r2SCAN+rVV10 gives F6 Sn1 Zr1 (P2/c, No. 13) an exfoliation energy per unit area of 23.4 meV/Å², an exfoliation energy of 61 meV atom⁻¹, an E_exf (unrelaxed layer) of 38.6 meV/Å² and an ionization potential (IP) of the isolated layer of 7.13 eV.

r2SCAN+rVV10 gives Br6 Cd1 Mg2 (P-31m, No. 162) an exfoliation energy per unit area of 11.8 meV/Å², an exfoliation energy of 51 meV atom⁻¹, an ionization potential (IP) of the isolated layer of 7.71 eV and an electron affinity of an isolated layer of 3.10 eV.

r2SCAN+rVV10 predicts that C1 I2 Lu2 (P-3m1, No. 164) has an exfoliation energy per unit area of 17.6 meV/Å², an exfoliation energy of 43 meV atom⁻¹ and an ionization potential (IP) of the isolated layer of 5.09 eV.

r2SCAN+rVV10 gives YCl3 (C2/m) an exfoliation energy per unit area of 9.3 meV/Å², an exfoliation energy of 47 meV atom⁻¹, an ionization potential (IP) of the isolated layer of 8.74 eV, an electron affinity of an isolated layer of 3.19 eV and a layer height h from lowest to highest nucleus of 2.96 Å.

r2SCAN+rVV10 predicts that As1 O2 (P2₁/m, No. 11) has an exfoliation energy per unit area of 21.6 meV/Å², an exfoliation energy of 56 meV atom⁻¹, an ionization potential (IP) of the isolated layer of 7.40 eV and an electron affinity of an isolated layer of 3.13 eV.

r2SCAN+rVV10 gives CrSbTe4 (C2/m) an exfoliation energy per unit area of 20.4 meV/Å², an exfoliation energy of 100 meV atom⁻¹, an E_exf (unrelaxed layer) of 26.3 meV/Å², an exfoliation energy relative to a lower-energy bulk stacking of 21.6 meV/Å² and a Fermi-level DOS of the isolated layer of 0.26 per eV per atom.

r2SCAN+rVV10 predicts that Fe1 S5 Ta2 (Cmcm, No. 63) has an exfoliation energy per unit area of 19.3 meV/Å², an exfoliation energy of 62 meV atom⁻¹ and an ionization potential (IP) of the isolated layer of 5.60 eV.

r2SCAN+rVV10 predicts that Ge1 O1 (Imm2, No. 44) has an exfoliation energy per unit area of 7.1 meV/Å², an exfoliation energy of 22 meV atom⁻¹, an exfoliation energy relative to a lower-energy bulk stacking of 20.9 meV/Å² and an ionization potential (IP) of the isolated layer of 6.14 eV.